When a neutral vacant germanium site (VGe) (site 2 of 3) in ordered Ge0.875Si0.125 in R3 (32-atom cell, Ge-rich) is calculated with DFT-PBEsol, the defect formation enthalpy ΔHf is 0.93 eV.

When ordered Sr0.5Ca0.5H2(1 0 0) surface in Pmn21 (5.6 Å film) is calculated with DFT-PBE, the E_vac − E_VBM is 4.43 eV.

When Ca4BiAs in I4mm is calculated with DFT-r2SCAN, the theoretical largest spacing between adjacent energy levels near the Fermi level is 0.214 eV and the theoretical HOMO-LUMO gap is 0.214 eV.

We ran PBE+D2 on ordered Mg0.75Zn0.25SiN2 in P1 (remark: doubtful: it includes the strain energy of another functional's geometry) and found that its formation energy from the elements is -1.20 eV atom⁻¹.